r²SCAN run on CO8Si3 [C2/m] finished: hole mass (harmonic mean over directions) = 1.475 m_e
GGA-PBE run on ordered MgGe0.5Si0.5N2 [Pc], +1.5% uniaxial strain along [010] finished: hole mass (harmonic mean over directions) = 1.701 m_e, energy relative to the unstrained cell = 1.764 meV/atom, uniaxial stress, positive in tension = 3.392 GPa